Computed values

Task: estimate the ωB97M-V//ωB97X-D3(BJ) result for gaseous RuO2F (name: fluorodioxoruthenium) (remark: a ground state's spin is unsure).
Answer: change in cation energy upon geometry optimization from the neutral structure -0.07 eV

Q: What does rev-vdW-DF2//r²SCAN+rVV10 give for Hf(OMe)4 adsorbed on hydroxylated monoclinic HfO2(-111), with 2.3 terminal OH and 2.3 bridging OH per nm² (molecularly adsorbed at 0.76 per nm²) (remark: not checked against measurements; counts from the monomer, though the vapour can be largely dimers; a bond of the surface opens)?
A: The adsorption energy E_ads (negative = exothermic) is -3.62 eV.